{"formula": "reaction Si2Cl6* → 2 SiCl3* on Si-terminated CoSi2(111) precovered with 3.4 acac per nm²", "case": "1.49 nm² cell, acac: acetylacetonate", "xc": "harmonic transition-state theory on rev-vdW-DF2", "remark": "this method missed its lab check on clean surfaces' barriers; the surface itself rearranges; the layer rearranges into a lower form than its reference; the layer has a lower arrangement that the search missed; counts from the reactant's rearranged layer; the top may be too high, as its layer is in a higher form than the reactant's; the barrier may be too low, as DFT didn't follow the whole path; may be too fast, as any rise to the separated fragments isn't counted", "log10 k_f(200 °C) in s⁻¹": -1.4, "log10 k_f(300 °C) in s⁻¹": 1.3, "log10 k_f(400 °C) in s⁻¹": 3.2}
{"formula": "N2H4* dissociation to 2 NH2* on Mo(321) pre-covered with 6.3 I atoms/nm²", "case": "in-plane cell area 1.11 nm²", "xc": "harmonic transition-state theory on r2SCAN+rVV10//rev-vdW-DF2", "remark": "the same calculation in rev-vdW-DF2 missed its lab check on clean surfaces' barriers; the barrier may be too high, as the path starts above the reactants' lowest state", "log10 k_f(200 °C) in s⁻¹": 5.6, "log10 k_f(300 °C) in s⁻¹": 7.0, "log10 k_f(400 °C) in s⁻¹": 7.9, "common logarithm of the rate constant of the back reaction in s⁻¹ per site, at 300 °C and unit coverages": -19.9}
{"formula": "ZrF₃* → ZrF₂* + F* step on Al-terminated D0₂₃-ZrAl₃(110)", "xc": "harmonic transition-state theory on rev-vdW-DF2", "remark": "this method missed its lab check on barriers", "log10 k_f(200 °C) in s⁻¹": 5.7, "log10 k_f(300 °C) in s⁻¹": 7.0, "log10 k_f(400 °C) in s⁻¹": 7.9, "common logarithm of the rate constant of the back reaction in s⁻¹ per site, at 300 °C and unit coverages": 6.5}
{"formula": "reaction Ru(C2H5)Cp(CO)2* → RuCp(CO)2* + C2H5* on Ru(10-15) precovered with 8.9 CO per nm²", "case": "surface cell area 1.69 nm²", "xc": "harmonic transition-state theory on rev-vdW-DF2", "remark": "this method missed its lab check on clean surfaces' barriers; the barrier may be far too high, as the path may not begin at the reactant's lowest pose; may be too fast, as any rise to the separated fragments isn't counted", "log10 k_f(200 °C) in s⁻¹": 3.8, "log10 k_f(300 °C) in s⁻¹": 5.6, "log10 k_f(400 °C) in s⁻¹": 6.9}
{"formula": "dissociation of adsorbed MoCl₅ into adsorbed MoCl₄ and Cl on I-covered, Si-terminated tetragonal MoSi₂(112) (5.6 I nm⁻²)", "case": "surface cell area 1.24 nm²", "xc": "harmonic transition-state theory on r2SCAN+rVV10//rev-vdW-DF2", "remark": "the same calculation in rev-vdW-DF2 missed its lab check on clean surfaces' barriers; the surface itself rearranges; the layer rearranges into a higher form than its reference, and a lower one may exist; the search may have missed a lower arrangement of the layer", "log10 k_f(200 °C) in s⁻¹": 10.5, "log10 k_f(300 °C) in s⁻¹": 10.9, "log10 k_f(400 °C) in s⁻¹": 11.2, "common logarithm of the rate constant of the back reaction in s⁻¹ per site, at 300 °C and unit coverages": 11.7}
{"formula": "cleavage of SiH₃N(CH₃)₂* into SiH₂N(CH₃)₂* + H* on a NiSi₂(111) slab terminated by Si and pre-covered by 1.7 PF₃ per nm²", "case": "surface cell area 1.15 nm²", "xc": "harmonic transition-state theory on rev-vdW-DF2", "remark": "this method missed its lab check on clean surfaces' barriers; an adsorbed state may be short-lived; the barrier may be too high, as the path starts above the reactants' lowest state; the saddle has no imaginary mode on a rigid slab; may be too fast, as any rise to the separated fragments isn't counted", "log10 k_f(200 °C) in s⁻¹": 6.8, "log10 k_f(300 °C) in s⁻¹": 7.7, "log10 k_f(400 °C) in s⁻¹": 8.3}
{"formula": "CH₂OH* → CH₂* + OH* on the Al/Cu-terminated θ-CuAl₂(101) surface", "xc": "harmonic transition-state theory on optB88-vdW//rev-vdW-DF2", "remark": "the same calculation in rev-vdW-DF2 missed its lab check on barriers", "log10 k_f(200 °C) in s⁻¹": 7.6, "log10 k_f(300 °C) in s⁻¹": 8.7, "log10 k_f(400 °C) in s⁻¹": 9.5, "common logarithm of the rate constant of the back reaction in s⁻¹ per site, at 300 °C and unit coverages": -2.1}
{"formula": "the reaction NiCp(NO)* → Ni(cyclo[CCHCHCHCH])(NO)* + H* on Ni-terminated δ-Ni2Si(100) (axes b < a < c) precovered with 2.9 N(CH3)2 per nm²", "case": "1.05 nm² cell", "xc": "harmonic transition-state theory on r2SCAN+rVV10//rev-vdW-DF2", "remark": "the same calculation in rev-vdW-DF2 missed its lab check on clean surfaces' barriers; the layer rearranges into a higher form than its reference, and a lower one may exist; an adsorbate's ring lies on the surface, and has nearly left its metal; the surface itself rearranges; may be too fast, as any rise to the separated fragments isn't counted", "log10 k_f(200 °C) in s⁻¹": 4.2, "log10 k_f(300 °C) in s⁻¹": 6.1, "log10 k_f(400 °C) in s⁻¹": 7.3}
{"formula": "the reaction Ir(CH2CHCHCH2)(Cp)* → Ir(CH2CHCCH2)(Cp)* + H* on Ir(211)", "xc": "harmonic transition-state theory on optB88-vdW//rev-vdW-DF2", "remark": "the same calculation in rev-vdW-DF2 missed its lab check on barriers; the barrier may be too low, as DFT didn't follow the whole path; DFT didn't follow the whole path", "log10 k_f(200 °C) in s⁻¹": 12.1, "log10 k_f(300 °C) in s⁻¹": 12.4, "log10 k_f(400 °C) in s⁻¹": 12.6, "common logarithm of the rate constant of the back reaction in s⁻¹ per site, at 300 °C and unit coverages": 1.0}
{"formula": "the reaction Zr(MeCp)2* + H* → Zr(MeCp)* + MeCpH* on Si-terminated ZrSi2(021) (axes c < a < b)", "case": "MeCpH: 1-methylcyclopentadiene", "xc": "harmonic transition-state theory on RPBE//rev-vdW-DF2", "remark": "the saddle is only one stage's, and another may be higher; DFT didn't follow the whole path", "log10 of the forward rate constant in s⁻¹ at 200 °C, per site at unit coverages": -6.2, "log10 of the forward rate constant in s⁻¹ at 300 °C, per site at unit coverages": -2.8, "log10 of the forward rate constant in s⁻¹ at 400 °C, per site at unit coverages": -0.4, "common logarithm of the rate constant of the back reaction in s⁻¹ per site, at 300 °C and unit coverages": -1.5}
{"formula": "the reaction Rh(CH2CHCH2)(CO)2* → Rh(CH2CHCH)(CO)2* + H* on Rh(211) precovered with 7.5 CO per nm²", "case": "1.07 nm² cell", "xc": "harmonic transition-state theory on RPBE//rev-vdW-DF2", "remark": "the layer rearranges into a higher form than its reference, and a lower one may exist; the barrier may be too high, as the path starts above the reactants' lowest state; may be too fast, as any rise to the separated fragments isn't counted; the reactant is unbound in this method, so this means little", "log10 k_f(200 °C) in s⁻¹": 4.0, "log10 k_f(300 °C) in s⁻¹": 5.5, "log10 k_f(400 °C) in s⁻¹": 6.6}
{"formula": "step Ta(N(CH₃)₂)4(NH₃)* -> Ta(N(CH₃)₂)3(NH₃)* + N(CH₃)₂* on the N-terminated ε-TaN(101̄1) slab", "xc": "harmonic transition-state theory on RPBE//rev-vdW-DF2", "log10 k_f(200 °C) in s⁻¹": 13.0, "log10 k_f(300 °C) in s⁻¹": 13.1, "log10 k_f(400 °C) in s⁻¹": 13.1, "common logarithm of the rate constant of the back reaction in s⁻¹ per site, at 300 °C and unit coverages": -9.8}
{"formula": "reaction cyclo[C(CH3)(NCH3)N(CH3)SiH]* → SiHN(C(CH3)(NCH3))(CH3)* on Ni/Si-terminated NiSi(010) (axes b < a < c)", "xc": "harmonic transition-state theory on rev-vdW-DF2", "remark": "this method missed its lab check on barriers", "log10 k_f(200 °C) in s⁻¹": 11.6, "log10 k_f(300 °C) in s⁻¹": 11.9, "log10 k_f(400 °C) in s⁻¹": 12.0, "log10 of the reverse rate coefficient in s⁻¹ at 300 °C": 7.0}
{"formula": "fragmentation of surface-bound Ni(PF₃)₄ into surface-bound Ni(PF₃)₃ and PF₃ on NiAl(110) with Al/Ni termination and a pre-existing Ni adlayer of 21.9 atoms nm⁻²", "case": "surface cell area 1.64 nm²", "xc": "harmonic transition-state theory on rev-vdW-DF2", "remark": "this method missed its lab check on clean surfaces' barriers; the program warned about an electronic state; only an estimate, as no saddle converged; may be too fast, as any rise to the separated fragments isn't counted; further bonds break past the saddle", "log10 k_f(200 °C) in s⁻¹": 7.3, "log10 k_f(300 °C) in s⁻¹": 7.9, "log10 k_f(400 °C) in s⁻¹": 8.4, "log10 of the reactive sticking coefficient at 300 °C": -4.9}
{"formula": "reaction Hf(NH2)CpCl3* → Hf(NH2)CpCl2* + Cl* on Hf/N-terminated HfN(100)", "xc": "harmonic transition-state theory on RPBE//rev-vdW-DF2", "log10 k_f(200 °C) in s⁻¹": 6.0, "log10 k_f(300 °C) in s⁻¹": 7.1, "log10 k_f(400 °C) in s⁻¹": 7.8, "common logarithm of the rate constant of the back reaction in s⁻¹ per site, at 300 °C and unit coverages": 3.6}
{"formula": "reaction Al(CH3CH(CH2)CH3)2(dmap)* → Al(CH3CH(CH2)CH3)2* + dmap* on Al/Cu-terminated η2-CuAl(001) (axes b < c < a)", "case": "dmap: 1-dimethylamino-2-propoxide", "xc": "harmonic transition-state theory on optB88-vdW//rev-vdW-DF2", "remark": "the same calculation in rev-vdW-DF2 missed its lab check on barriers; the barrier may be far too high, as the path may not begin at the reactant's lowest pose", "log10 k_f(200 °C) in s⁻¹": -0.4, "log10 k_f(300 °C) in s⁻¹": 2.2, "log10 k_f(400 °C) in s⁻¹": 4.0, "common logarithm of the rate constant of the back reaction in s⁻¹ per site, at 300 °C and unit coverages": 5.0, "log10 of the reactive sticking coefficient at 300 °C": 0.0}
{"formula": "reaction AlH(CH3)2* → AlH(CH3)* + CH3* on Al-terminated RuAl(100) precovered with 1.9 dmbd per nm²", "case": "1.61 nm² cell, dmbd: 2,3-dimethylbutadiene", "xc": "harmonic transition-state theory on rev-vdW-DF2", "remark": "this method missed its lab check on clean surfaces' barriers", "log10 k_f(200 °C) in s⁻¹": 4.5, "log10 k_f(300 °C) in s⁻¹": 6.0, "log10 k_f(400 °C) in s⁻¹": 7.0, "base-10 logarithm of the reaction probability per incident gas molecule at 300 °C, if not blocked by the layer": 0.0}
{"formula": "the reaction SiHI2* → SiI2* + H* on Si-terminated Mo3Si(110) precovered with 14.8 F per nm²", "case": "1.35 nm² cell", "xc": "harmonic transition-state theory on optB88-vdW//rev-vdW-DF2", "remark": "the same calculation in rev-vdW-DF2 missed its lab check on clean surfaces' barriers; the surface itself rearranges; the layer rearranges into a higher form than its reference, and a lower one may exist; the layer has a lower arrangement that the search missed; may include a further rebuilding of the surface", "log10 k_f(200 °C) in s⁻¹": 7.5, "log10 k_f(300 °C) in s⁻¹": 8.4, "log10 k_f(400 °C) in s⁻¹": 9.1}
{"formula": "the reaction AlH2(Cp)* → AlH(Cp)* + H* on Al-terminated Ni2Al3(10-11)", "xc": "harmonic transition-state theory on optB88-vdW//rev-vdW-DF2", "remark": "the same calculation in rev-vdW-DF2 missed its lab check on barriers; an adsorbate's ring lies on the surface, and has nearly left its metal", "log10 k_f(200 °C) in s⁻¹": 9.3, "log10 k_f(300 °C) in s⁻¹": 10.4, "log10 k_f(400 °C) in s⁻¹": 11.2}
{"formula": "reaction Pt(CH3)3(Cp)* → Pt(CH3)3* + (Cp)* on Si-terminated PtSi(011) (axes b < a < c) precovered with 5.7 I per nm²", "case": "surface cell area 1.58 nm²", "xc": "harmonic transition-state theory on optB88-vdW//rev-vdW-DF2", "remark": "the same calculation in rev-vdW-DF2 missed its lab check on clean surfaces' barriers; the surface itself rearranges; the layer rearranges into a higher form than its reference, and a lower one may exist; may be too fast, as any rise to the separated fragments isn't counted", "log10 k_f(200 °C) in s⁻¹": 0.8, "log10 k_f(300 °C) in s⁻¹": 2.6, "log10 k_f(400 °C) in s⁻¹": 4.0, "base-10 logarithm of the reaction probability per incident gas molecule at 300 °C, if not blocked by the layer": -10.6}
{"formula": "the reaction Si3H8* → SiH3SiH2SiH2* + H* on Co/Si-terminated CoSi(100) precovered with 2.6 acac per nm²", "case": "1.56 nm² cell, acac: acetylacetonate", "xc": "harmonic transition-state theory on optB88-vdW//rev-vdW-DF2", "remark": "the same calculation in rev-vdW-DF2 missed its lab check on clean surfaces' barriers; an adsorbate has partly split; it may split as it lands", "log10 k_f(200 °C) in s⁻¹": 7.6, "log10 k_f(300 °C) in s⁻¹": 8.7, "log10 k_f(400 °C) in s⁻¹": 9.4}
{"formula": "H₂* dissociation to 2 H* on Al₃Ti(110) (Al-terminated, 8.6 I/nm² precoverage)", "case": "surface cell area 1.4 nm²", "xc": "harmonic transition-state theory on RPBE//rev-vdW-DF2", "remark": "the surface itself rearranges; the layer rearranges into a lower form than its reference; the layer has a lower arrangement that the search missed; counts from the reactant's rearranged layer; the top may be too high, as its layer is in a higher form than the reactant's; the search may have missed a lower arrangement of the layer; may include a further rebuilding of the surface; a lower path may have been missed; DFT didn't follow the whole path", "log10 k_f(200 °C) in s⁻¹": -6.9, "log10 k_f(300 °C) in s⁻¹": -4.0, "log10 k_f(400 °C) in s⁻¹": -2.0}
{"formula": "MoI₄* + SiCl₃* → MoI₃* + SiCl₃I* on Mo₅Si₃(110) (Si termination)", "xc": "harmonic transition-state theory on rev-vdW-DF2", "remark": "this method missed its lab check on barriers; only an estimate, as no saddle converged", "log10 of the forward rate constant in s⁻¹ at 200 °C, per site at unit coverages": -13.4, "log10 of the forward rate constant in s⁻¹ at 300 °C, per site at unit coverages": -8.5, "log10 of the forward rate constant in s⁻¹ at 400 °C, per site at unit coverages": -5.1, "common logarithm of the rate constant of the back reaction in s⁻¹ per site, at 300 °C and unit coverages": -12.7}
{"formula": "reaction Hf(CH3O)(MeCp)* → Hf(MeCp)* + CH3O* on Si-terminated HfSi(210) (axes b < c < a)", "xc": "harmonic transition-state theory on r2SCAN+rVV10//rev-vdW-DF2", "remark": "the same calculation in rev-vdW-DF2 missed its lab check on barriers", "log10 k_f(200 °C) in s⁻¹": -6.9, "log10 k_f(300 °C) in s⁻¹": -3.4, "log10 k_f(400 °C) in s⁻¹": -0.9, "common logarithm of the rate constant of the back reaction in s⁻¹ per site, at 300 °C and unit coverages": 5.9}
{"formula": "reaction WOCl4* + Si* → WOCl3* + SiCl* on Si-terminated tetragonal WSi2(112) precovered with 12.1 O per nm²", "case": "surface cell area 1.24 nm²", "xc": "harmonic transition-state theory on optB88-vdW//rev-vdW-DF2", "remark": "the same calculation in rev-vdW-DF2 missed its lab check on clean surfaces' barriers; the surface itself rearranges; it may split as it lands; the layer rearranges into a higher form than its reference, and a lower one may exist; the barrier may be far too high, as the path may not begin at the reactant's lowest pose; may include a further rebuilding of the surface; a lower path may have been missed", "log10 of the forward rate constant in s⁻¹ at 200 °C, per site at unit coverages": -41.5, "log10 of the forward rate constant in s⁻¹ at 300 °C, per site at unit coverages": -32.1, "log10 of the forward rate constant in s⁻¹ at 400 °C, per site at unit coverages": -25.5}